First-principles data

HfTi3O8 [C222]
functional: HSE03
computed max. energy gap near E_F: 3.580 eV
computed HOMO-LUMO gap: 3.580 eV

epsilon-tantalum nitride(101̄0) surface [P6̄2m, No. 189], film thickness 12.0 Å
functional: PBE
average DOS within approximately ±0.2 eV of the Fermi level: 0.354 states/eV per atom

orthorhombic potassium niobate, neutral lithium interstitial, 30-atom host supercell
functional: PBE
greatest distance moved by any host atom: 0.355 Å

GaAlNP(112̄0) surface [P3m1, No. 156], film thickness 5.3 Å
functional: WC
remark: doubtful: it includes the strain energy of another functional's geometry
γ_surf: 0.86 J/m2

rubidium tetrafluoroaluminate [P4/mbm, No. 127]
functional: PBEsol
formation energy from the elements: -3.34 eV/atom

hafnium titanate(110) surface [I4₁md, No. 109], film thickness 4.7 Å
functional: PBEsol
electron affinity: 4.01 eV

NbMn [Cmmm, No. 65]
functional: PBE
magnetization M: 0.27 Bohr magnetons per atom

ScPdZnAl(110) surface [F4̄3m, No. 216], film thickness 11.3 Å
functional: PBE
mean nearest-neighbour distance: 2.678 Å
slab thickness d between the centres of the outermost atoms: 9.838 Å
minimum interatomic distance: 2.614 Å